a-InGaZnO$_4$ (cooling rate 270 K/ps), O atom (bonded to 4 In; to 3 In without the defect; 3.70 Å from the defect) at an O vacancy holding one H (charge -1; as H on metal; the missing O was bonded to 1 In, 1 Ga and 2 Zn; nearest metals Zn at 1.8 Å, In at 2.0 Å, Ga at 2.2 Å, Zn at 2.3 Å and In at 3.4 Å) by LAK on r2SCAN geometries (remark: such values missed their lab check; a learned potential made the glass; it may ionize in a larger cell; metals trap two of the electrons, and in HSE06 such forms are almost never as stable as charge +1; includes a lasting rearrangement of the glass) => quadrupole coupling C_Q of ¹⁷O 3.98 MHz